Compound & Symmetry & System & Functional & Remark & Result \\
\hline
CCrGeMn$_{2}$ (100) & #140 & slab thickness = 10.4 Å & PBEsol & - & surface energy 2.41 J/m² \\
BH$_{4}$Li & #40 & neutral point defect $\mathrm{Cu_{i}}$, 48-atom cell, μ$_{i}$ = μ$_{i}$(pure element) & HSE06 & doubtful: it includes the strain energy of another functional's geometry & E$_{form}$ 2.77 eV \\
Au3Cu & Pmmm & (110) surface, 6.1 Å film & r²SCAN & - & average nearest-neighbor distance ⟨d$_{NN}$⟩ 2.702 Å; slab thickness between the outermost nuclei 4.071 Å; closest atom–atom distance 2.620 Å \\
ordered In$_{0.25}$Ga$_{0.75}$P$_{0.5}$As$_{0.5}$ & #38 & point defect $\mathrm{Sn_{As}}$, 1 out of 8 & PBEsol+D3 & doubtful: it includes the strain energy of another functional's geometry & substitutional energy 1.48 eV \\
Ag$_{3}$RbSe$_{2}$ & #164 & - & r²SCAN & - & electron band mass 0.38 m₀ \\
YPt3As & I4mm & (100) surface, 6.0 Å film & HSE06 & - & vacuum work function 4.31 eV \\
Hf2V3Pt & R-3m & Pd substituting for Pt, 1 in 4 & vdW-DF2 & - & mean density of states in a window of roughly ±0.4 eV centred on E$_{F}$ 0.979 states/eV per atom \\
ordered InP$_{0.75}$As$_{0.25}$ & #24 & point defect $\mathrm{Ge_{As}}$, 1 out of 4 & PBEsol & doubtful & total spin moment per cell 0.250 μ_B; largest local magnetic moment (spin contribution) 0.054 μ_B \\
Cl$_{4}$Mn & #13 & neutral point defect $\mathrm{V_{Cl}}$ (1-fold site), Cl-rich limit, 30-atom supercell & r²SCAN & doubtful: it includes the strain energy of another functional's geometry & E$_{form}$ 0.50 eV \\
HfZrAg2 & Cmm2 & - & PBEsol & - & Debye characteristic temperature from elastic data 289.0 K \\
Ag$_{2}$GeSSe$_{2}$ & #36 & point defect $\mathrm{Si_{Ge}}$, 1 out of 6 & LDA & doubtful: it includes the strain energy of another functional's geometry & substitutional energy -0.72 eV \\
Ga$_{2}$NiRhSr (100) & #119 & slab thickness = 8.2 Å & PBEsol & - & vacuum work function 3.83 eV \\
FGaS & #156 & 2D sheet, 4-layer & r²SCAN+D3(BJ) & doubtful & vacuum work function 2.85 eV \\
IrCo2Ni & P4/mmm & Mn substituting for Co, 12.5% Mn & PBEsol+DMFT & - & maximum PM-phase persistent d-shell moment 3.210 μ_B; largest instantaneous d-shell magnetic moment 3.471 μ_B \\
Cu2In & Cmcm & neutral Cu vacancy, 36-atom cell & r²SCAN & - & mean outward displacement of first-shell atoms from the defect site -0.038 Å; largest displacement magnitude among host-lattice atoms 0.240 Å \\
monazite-type O$_{4}$PbSe & - & neutral point defect $\mathrm{V_{Pb}}$, 24-atom cell, μ$_{i}$ = μ$_{i}$(pure element) & HSE06 & - & E$_{form}$ 6.93 eV \\